Simulation summary

Crystal & Space group & System & Functional & Result \\
\hline
Na6Ti7O14 & R-3 & (0001) surface & r²SCAN & surface energy 0.81 J/m2 \\
Cu1 Nb1 Rb2 Te4 & Fddd & temperature: 300 & r²SCAN+rVV10 & lattice thermal conductivity in its best direction at 300 K by the Boltzmann equation in r2SCAN 0.87 W/(m K); mean lattice thermal conductivity with one isotope of each element at 300 K by the Boltzmann equation in r2SCAN 0.53 W/(m K); share of the heat-carrying phonons' scattering that is by four-phonon collisions at 300 K by the Boltzmann equation in r2SCAN 14.6 %; free path beyond which half of the heat is carried at 300 K by the Boltzmann equation in r2SCAN 11.9 nm; lattice thermal conductivity along a at 300 K by the Boltzmann equation in r2SCAN 0.87 W/(m K); lattice thermal conductivity along b at 300 K by the Boltzmann equation in r2SCAN 0.45 W/(m K) \\
ordered Ge0.5Si0.5C & Pmc21 & (120) face & r²SCAN & surface energy 2.49 J/m2 \\
cubic perovskite CaNiH3 & - & (210) face, no spin & r²SCAN & work function 2.64 eV \\